Calculated properties

SrMoF6(1 1 0) surface [I4/m], d_slab = 13.0 Å by AM05 (remark: doubtful: it includes the strain energy of another functional's geometry) -> surface energy 0.25 J/m2
MgGaAs(1 0 0) surface [C2], d_slab = 11.1 Å by HSE12 (remark: doubtful: it includes the strain energy of another functional's geometry) -> surface energy 0.51 J/m2
Co5InAl4(1 0 1) surface [P4/mmm], d_slab = 11.1 Å by DFT (PBEsol) -> surface energy 2.64 J/m2
AlB2-type yttrium diboride(10-11) surface, d_slab = 20.5 Å by PET-MAD-S 1.6 (machine-learned potential) -> surface energy 2.04 J/m2
Ga2I3 [P21/c], (110) surface, 10.2 Å film by DFT (r2SCAN) (remark: doubtful: it includes the strain energy of another functional's geometry) -> surface energy 0.23 J/m2
Hf3N4 [R-3m], (11-20) surface, 8.5 Å film by DFT (PBEsol) -> surface energy 2.36 J/m2
Au3In4Sn2(1 0 0) surface [I-4m2], d_slab = 7.0 Å by DFT (PBEsol) (remark: doubtful: the cell's symmetry or starting geometry may have kept it from a lower structure) -> surface energy 0.68 J/m2
LaPt2PdSi2(10-10) surface [P-3m1], d_slab = 10.9 Å by hybrid DFT (HSE06) (remark: doubtful: it includes the strain energy of another functional's geometry) -> surface energy 1.70 J/m2